Simulation summary

[GAM] Pt8Ni [I4/mmm, #139], (1 0 0) face, slab thickness = 8.2 Å: calculated bandgap energy = 0.00 eV
[HSE12s] SnGeSe2S [P21, #4]: calculated bandgap energy = 1.67 eV
[HISS] Hf2Zn3 [Cmcm, #63], (0 0 1) face, slab thickness = 8.4 Å: calculated bandgap energy = 0.00 eV
[PBEsol+DMFT] ordered CoSi0.5Ge1.5 [Pn-3m, #224]: calculated bandgap energy = 0.00 eV
[HISS+SOC] Au3Cu2, (001) film, about 13 Å thick ({111} on the underlying tetragonal axes), with Zn for the outermost Au: calculated bandgap energy = 0.00 eV
[DFT (PBEsol)] CaNb2Ir2 [I4/mmm, #139]: calculated bandgap energy = 0.00 eV
[PBEsol+DMFT] Pt4NiAu [P4/mmm, #123], (1 1 0) face, slab thickness = 7.8 Å: calculated bandgap energy = 0.00 eV
[HSE06 hybrid DFT] PbBrI [Pnma, #62], (1 1 0) face, slab thickness = 10.0 Å: calculated bandgap energy = 3.49 eV
[HSE06 hybrid DFT] MnSn4TeSe4 [I4/m, #87]: calculated bandgap energy = 0.63 eV
[HSE06 hybrid DFT] Ti2N [P-31m], (10-11) surface, 6.5 Å film: calculated bandgap energy = 0.00 eV
[rev-vdW-DF2] Ti3Pt [Pm-3n, #223]: calculated bandgap energy = 0.00 eV; vs observed: band gap = 0 eV (A15, a metal, no gap)
[DFT (PBEsol)] Ir4Co8NiPt [C2, #5] (remark: doubtful: it relaxed to a cell whose proportions differ from the given one's by over 8%): calculated bandgap energy = 0.00 eV
[DFT-LDA] Ti2ZnAl3 [Cmmm, #65], (1 0 0) face, slab thickness = 5.8 Å: calculated bandgap energy = 0.00 eV
[HSE06 hybrid DFT] CuSiF6 [P-1]: calculated bandgap energy = 4.75 eV
[HISS+SOC] Pd2Al [Pnma], (100) surface, 8.1 Å film: calculated bandgap energy = 0.00 eV
[HSE06 hybrid DFT] Rh2Ni3 [R-3m, #166]: calculated bandgap energy = 0.00 eV
[HSEsol] Ti2Ta [P6/mmm, #191]: calculated bandgap energy = 0.00 eV
[HSE06 hybrid DFT] Ti2N2Se [C2/m, #12]: calculated bandgap energy = 0.00 eV
[HSE06 hybrid DFT] Co2Au10In3Sn [Cm, #8]: calculated bandgap energy = 0.00 eV
[DFT-LDA] elpasolite Rb2NaCrF6, (1 1 0) face, slab thickness = 11.9 Å: calculated bandgap energy = 1.44 eV
[HSE06+D3] YBiO2I2 [P4mm], sheet, 1 layer: calculated bandgap energy = 2.73 eV
[r²SCAN+rVV10] BaLa2Co [P-3m1, #164]: calculated bandgap energy = 0.00 eV
[WC] NbAuAl [I4mm, #107], (1 1 0) face, slab thickness = 8.4 Å: calculated bandgap energy = 0.00 eV
[HISS] TbSeO3Cl [Pnma, #62], (0 1 0) face, slab thickness = 3.5 Å: calculated bandgap energy = 6.77 eV